Calculated properties

Compound	Symmetry	Theory	Formation energy from the elements [eV/atom]
BeMgCd2Se4	P-42m	r²SCAN+D3(BJ)	-0.92
AgRbS	P4/nmm, No. 129	r²SCAN	-0.74